With PET-MAD-S 1.6 (machine-learned potential), we obtain for tetragonal RuZnZr<sub>2</sub> in P4/mmm, no. 123 (remark: without LO-TO splitting) a highest Γ-point phonon frequency of 203 cm^-1. Calculations on SrPdZn2 in R3m with PBEsol (remark: without LO-TO splitting) yield a highest Γ-point phonon frequency of 212 cm^-1. With r2SCAN, we obtain for trigonal Pb<sub>2</sub>Se<sub>3</sub>Sn in P-3m1, no. 164 (remark: without LO-TO splitting) a highest Γ-point phonon frequency of 155 cm^-1. With r2SCAN, we obtain for cubic V<sub>4</sub>WZr in F-43m, no. 216 (remark: without LO-TO splitting) a highest Γ-point phonon frequency of 337 cm^-1. With r2SCAN, we obtain for tetragonal GeSi<sub>6</sub>Sn in P-42m, no. 111 (+2.4% biaxial strain parallel to (001), zero out-of-plane strain) (remark: without LO-TO splitting) a highest Γ-point phonon frequency of 447 cm^-1. Calculations on orthorhombic NbW<sub>2</sub> in Cmcm, no. 63 with r2SCAN (remark: without LO-TO splitting) yield a highest Γ-point phonon frequency of 260 cm^-1. Calculations on orthorhombic MoNZr<sub>2</sub> in Immm, no. 71 with PET-MAD-S 1.6 (machine-learned potential) (remark: without LO-TO splitting) yield a highest Γ-point phonon frequency of 688 cm^-1. Calculations on triclinic As<sub>4</sub>Cs<sub>3</sub>H<sub>4</sub>Rb in P1, no. 1 (at 3 GPa) with MACE-MPA-0+D3(BJ) (machine-learned potential) (remark: without LO-TO splitting) yield a highest Γ-point phonon frequency of 1763 cm^-1. Calculations on ZrAgSn in P63mc with MACE-MPA-0 (machine-learned potential) (remark: without LO-TO splitting) yield a highest Γ-point phonon frequency of 187 cm^-1. With r2SCAN, we obtain for rhombohedral Ba<sub>2</sub>Mn<sub>2</sub>O<sub>8</sub>Sr in R-3m, no. 166 (+1.5% biaxial strain parallel to (0001), zero out-of-plane strain) (remark: without LO-TO splitting) a highest Γ-point phonon frequency of 868 cm^-1. With PET-OMAD-S (machine-learned potential), we obtain for hexagonal Al<sub>2</sub>PtTi<sub>6</sub> in P-62m, no. 189 (remark: without LO-TO splitting) a highest Γ-point phonon frequency of 362 cm^-1. With PBEsol, we obtain for ZrRh2Li in P4/mmm (+3.6% shear strain between [110] and [001]) (remark: without LO-TO splitting) a highest Γ-point phonon frequency of 459 cm^-1.